amorphous indium-gallium oxide (2:1 In:Ga), O atom (bonded to 3 In; 3.09 Å from the defect) at an O vacancy (charge +2; the missing O was bonded to 1 In and 2 Ga; nearest metals Ga at 2.6 Å, In at 2.7 Å, In at 2.9 Å, Ga at 2.9 Å and Ga at 3.5 Å) | DFT-r2SCAN (remark: not checked against measurements; a learned potential made the glass; includes a lasting rearrangement of the glass; without the cell's charged background, about 0.2 eV higher per unit of positive charge; with the core hole its sign may differ) | initial-state O 1s binding-energy shift (relative to its element's mean in the defect-free film) -0.48 eV | initial-state O 1s binding-energy shift (relative to the same atom without the defect) 0.10 eV
amorphous phase of Ta3N5, reaction Ta-N + HCl → Ta-Cl + H-N of one molecule with one Ta-N bond, at one 2 Å bond picked for a low transition state, with the attacked Ta bonded to 5 N, and the leaving N to 3 Ta at angles of 113° and 137° to the bond | r²SCAN+rVV10 (remark: this method missed its lab check on reaction energies; a learned potential made the glass; other bonds change too; the search is unsure in glasses with a metal; the molecule splits at another bond first; the attacked bond doesn't fully break) | reaction energy (from the free gas and the empty glass, negative if favourable) -0.20 eV
c-boron nitride, Fe_i, in the lowest form on its migration path | DFT-HSE06 (remark: a rival form or path lies close; not checked against measurements) | lowest principal value of the elastic dipole (positive if it expands the crystal) (charge 0) 25.8 eV | middle principal value of the elastic dipole (positive if it expands the crystal) (charge 0) 48.0 eV | highest principal value of the elastic dipole (positive if it expands the crystal) (charge 0) 48.0 eV
β-Si3N4(0001) surface with 6.0 NH2 and 6.0 NH groups per nm², C atom (in a molecule with no bond to the surface; bonded to 3 H and C; one of 3 alike) of intact adsorbed (3-aminopropyl)triethoxysilane, coverage 0.67 per nm² | HSE06 ΔSCF on r²SCAN+rVV10 geometries (remark: not checked against measurements) | core-level C 1s binding-energy shift (relative to C bonded to 3 H and C in gaseous APTES) -0.83 eV
O interstitial close to the Si(001)/HfO2 interface, 0.6 Å into the Si from interface 2, the lower (001) face of Si against HfO2, bonded to 2 Si at charge +2, bonded to 2 Si at charge 0 | DFT-HSE06 (remark: one site in one model) | net spin moment (charge state +2) 0.00 μB | length of the O atom's shortest bond, to Si (charge state +2) 1.581 Å | intrinsic atomic orbital (IAO) charge of the O atom (charge state +2) -0.90 e
2H-MoTe2 (P63/mmc), Ge on Mo's site | r²SCAN+rVV10 | distance from the Ge atom to its nearest neighbour, Te (charge +2) 2.69 Å | displacement of the Ge atom from the lattice site (charge +2) 1.07 Å | distance from the Ge atom to its nearest neighbour, Te (charge 0) 2.69 Å | displacement of the Ge atom from the lattice site (charge 0) 0.95 Å | distance from the Ge atom to its nearest neighbour, Te (charge -1) 2.68 Å | displacement of the Ge atom from the lattice site (charge -1) 0.88 Å
reactant complex of the gas-phase abstraction Ir(Me-amd)(CO)2 + H → Ir(CH3NC(CH3)NCH2)(CO)2 + H2, doublet; Me-amd: N,N'-dimethylacetamidinate | ωB97X-D3(BJ) | C-H distance (bond that the reaction breaks) 1.11 Å | C-H Mayer bond order (bond that the reaction breaks) 0.95 | H-H distance (bond that the reaction forms) 3.43 Å | H-H Mayer bond order (bond that the reaction forms) 0.00
a-In–Ga–Zn–O with cation ratio In:Ga:Zn = 1:1:2, In atom (neighbours O at 2.07, 2.12, 2.17, 2.20, 2.45 and 2.48 Å; nearest metal Ga at 3.09 Å; 4.79 Å from the defect) at an O vacancy holding one H (charge 0; as H on metal; the missing O was bonded to 2 In and 2 Zn; nearest metals In at 2.0 Å, Zn at 2.1 Å, In at 2.2 Å, Zn at 2.2 Å and Zn at 3.5 Å) | DFT-r2SCAN (remark: not checked against measurements; a learned potential made the glass; this method's Ga and In couplings were 30 to 70% too small in two measured radicals; the isotropic part lacks core polarization; this form is never the stable one in HSE06) | isotropic ¹¹⁵In hyperfine coupling 75.2 MHz | principal ¹¹⁵In hyperfine value (smallest in size) 73.9 MHz | principal ¹¹⁵In hyperfine value (middle in size) 74.1 MHz | principal ¹¹⁵In hyperfine value (largest in size) 77.5 MHz
A-lanthanum oxide, Al_La-N_O pair, charge +2, spin 1/2, on the O site with 4 La at a mean 2.39 Å, about C1 symmetry, nucleus: O with 1 N at 1.37 Å and 5 La at 2.70 to 3.11 Å, 1.37 Å from the atom with the most spin | r²SCAN on HSE06 geometries | quadrupole coupling eQVzz/h of ¹⁷O -11.0 MHz | net spin on the atom (in its Voronoi cell) 0.248 electrons
orthorhombic hafnium oxide (Pca21, no. 29), Zr_Hf-O_i pair, charge -1, spin 1/2, about C1 symmetry, nucleus: Hf with 7 O at 2.05 to 2.22 Å, 2.07 Å from the atom with the most spin | PBEsol on HSE06 geometries (remark: this charge is never the stable one; the electron may be partly the host's own; the isotropic part lacks core polarization) | isotropic ¹⁷⁷Hf hyperfine coupling a -8.01 MHz | axial ¹⁷⁷Hf hyperfine coupling b (A∥ = a + 2b) -0.34 MHz
4H-silicon carbide (P63mc, no. 186), Pt_Si, 4H polytype, charge +1, spin 1/2, on the hexagonal site of Si, about Cs symmetry, nucleus: Si with 4 C at 1.87 to 1.90 Å, 3.14 Å from the atom with the most spin | PBEsol on HSE06 geometries (remark: the isotropic part lacks core polarization) | isotropic ²⁹Si hyperfine coupling a -20.2 MHz | axial ²⁹Si hyperfine coupling b (A∥ = a + 2b) -1.51 MHz
amorphous SiO2 with 1.4 free OH per nm², reaction Si(CH3COO)* + CH3COOH(g) → Si(CH3COO)2* + H* (on O) at a top Si atom (originally bonded to 4 O), 1.45 nm² cell | RPBE//r²SCAN+rVV10 (remark: not checked against measurements; a state may be metastable; another Si also takes a fifth neighbour, which the equation doesn't show; one patch of a glass that a learned potential made; the site is in a strained three-membered ring; the surface is metastable, as it has a lower form) | reaction energy of the ligand's uptake 0.12 eV
near-interface V_N, Si3N4 on the polar faces of Al0.25Ga0.75N, 1.4 Å into the Al0.25Ga0.75N from interface 1, the metal face, (0001), of Al0.25Ga0.75N against Si3N4, at a site bonded to 4 Ga, Fermi level at the VBM of Al0.25Ga0.75N, against N2 molecules | DFT-r2SCAN (remark: one site in one model; not checked against measurements) | formation energy (charge +3) 1.19 eV | formation energy (charge +2) 1.33 eV | formation energy (charge +1) 1.36 eV | formation energy (charge 0) 3.97 eV | formation energy (charge -1) 6.87 eV
Si–O bond cleavage in SiF3-OSi(OH)3 (a cluster model of SiO2) by HF in aqueous solution, 1 further explicit water, etchant at 1 mol/L, associative path | PBE0-D3(BJ)/SMD//B3LYP-D4 (remark: this method missed its lab check; a structure keeps a stray imaginary mode) | Gibbs energy of the second intermediate relative to the separated reactants (adduct, 25 °C) 27.8 kJ/mol
free-standing BiOCl monolayer with P at the O site | DFT-HSE06 (remark: such sites, shapes and spins missed their lab check) | net spin moment (charge -2) 1 μB | distance from the P atom to its nearest neighbour, Bi (charge -2) 2.58 Å | Bader charge of the P atom (charge -2) -0.75 e
atomic Si adsorbed on Ni/Si-terminated NiSi(111) precovered with 2.6 Si per nm², 1.16 nm² cell | rev-vdW-DF2 (remark: this method missed its lab check on clean surfaces) | formation energy (against SiH4(g) and H2(g)) 0.12 eV | change in adsorption energy from the clean surface (positive if weaker) 0.81 eV